Computed values

With DFT (PBEsol), we obtain for the Ni-Cu-Zn compound Ni2CuZn5 (space group I4/mmm, tetragonal) a frequency of the lowest Γ-point optical mode (negative values denote imaginary frequencies) of 79.53 cm^-1, a phonon-limited in-plane resistivity ρab at 300 K of 6.892 μΩ-cm, a phonon resistivity ρph parallel to c at T = 300 K of 6.027 μΩ-cm, an EPC constant λ of 0.271 and an electronic mean free path at T = 300 K of 12.67 nm.
Calculations on InAl2PAs2 (space group P3m1) with DFT (r2SCAN) yield a frequency of the lowest Γ-point optical mode (negative values denote imaginary frequencies) of 53.15 cm^-1, a mean κ_lat (T = 300 K) of 22.14 W/mK, a κL (⊥ c, 300 K) of 26.02 W/mK, a c-axis κ_lat at 300 K of 14.37 W/mK and a mean phonon thermal conductivity κph at 300 K, excluding phonon-isotope scattering of 22.16 W/mK.